Computed values

Q: What does diffusion Monte Carlo on cohesion (with LDA's fixed nodes, against r2SCAN) give for tetragonal K₃Mg₂Cl₇ [I4/mmm, tetragonal]?
A: The DMC correction to E_coh is 0.07 eV per atom.

Q: What does diffusion Monte Carlo on cohesion (with LDA's fixed nodes, against r2SCAN) give for boron subarsenide (B₆As)?
A: The DMC correction to E_coh is -0.12 eV per atom.

Task: estimate the diffusion Monte Carlo on cohesion (with LDA's fixed nodes, against r2SCAN+rVV10) result for cubic silicon tetrafluoride [I4̄3m, cubic].
Answer: DMC correction to E_coh -0.01 eV per atom

Task: estimate the diffusion Monte Carlo on cohesion (with LDA's fixed nodes, against r2SCAN) result for δ′-strontium metasilicate.
Answer: DMC correction to E_coh -0.03 eV per atom

Q: What does diffusion Monte Carlo on cohesion (with LDA's fixed nodes, against r2SCAN+rVV10) give for triclinic Ba₂Te₃ [P1̄, triclinic]?
A: The DMC correction to E_coh is -0.20 eV per atom.

Task: estimate the diffusion Monte Carlo on cohesion (with LDA's fixed nodes, against r2SCAN) result for tetragonal BaSr₃SbAsO [I4mm, tetragonal].
Answer: DMC correction to E_coh -0.13 eV per atom

Q: What does diffusion Monte Carlo on cohesion (with LDA's fixed nodes, against r2SCAN) give for LiScSi₂O₆ pyroxene [C2/c, monoclinic]?
A: The DMC correction to E_coh is 0.07 eV per atom.

Q: What does diffusion Monte Carlo on cohesion (with LDA's fixed nodes, against r2SCAN+rVV10) give for Mg2(BO3)F [Pnma]?
A: The DMC correction to E_coh is -0.17 eV per atom.

Task: estimate the diffusion Monte Carlo on cohesion (with LDA's fixed nodes, against r2SCAN) result for Ruddlesden–Popper antiperovskite Li₇O₂Br₃.
Answer: DMC correction to E_coh 0.08 eV per atom

Q: What does diffusion Monte Carlo on cohesion (with LDA's fixed nodes, against r2SCAN) give for monoclinic Ba₂(CN₂)Cl₂ [C2/m, monoclinic]?
A: The DMC correction to E_coh is -0.03 eV per atom.

Q: What does diffusion Monte Carlo on cohesion (with LDA's fixed nodes, against r2SCAN) give for orthorhombic AlSI [Pca2₁, orthorhombic]?
A: The DMC correction to E_coh is 0.04 eV per atom.

Task: estimate the diffusion Monte Carlo on cohesion (with LDA's fixed nodes, against r2SCAN) result for monoclinic ordered MgSe₀.₂S₀.₈ [C2/m, monoclinic].
Answer: DMC correction to E_coh -0.05 eV per atom

Task: estimate the diffusion Monte Carlo on cohesion (with LDA's fixed nodes, against r2SCAN+rVV10) result for trigonal sulfur [P3₂21, trigonal].
Answer: DMC correction to E_coh -0.24 eV per atom

Q: What does diffusion Monte Carlo on cohesion (with LDA's fixed nodes, against r2SCAN) give for hexagonal rubidium disulfide [P6̄2m, hexagonal]?
A: The DMC correction to E_coh is 0.04 eV per atom.

Q: What does diffusion Monte Carlo on cohesion (with LDA's fixed nodes, against r2SCAN) give for cubic magnesium hexafluorozirconate [Fm3̄m, cubic]?
A: The DMC correction to E_coh is -0.01 eV per atom.

Q: What does diffusion Monte Carlo on cohesion (with LDA's fixed nodes, against r2SCAN) give for hexagonal RbSrBO₃ [P6₃/mmc, hexagonal]?
A: The DMC correction to E_coh is -0.08 eV per atom.